formula; symmetry; system; method; G0W0-corrected r2SCAN minimum direct band gap [eV]; G₀W₀/r²SCAN gap difference Eg(direct) − Eg(fundamental) [eV]
AlBiTe; Pnma; start: r²SCAN; G₀W₀@r²SCAN; 1.73; 0.05
BaRbPS4; Pnma; start: r²SCAN; G₀W₀@r²SCAN; 4.60; 0.00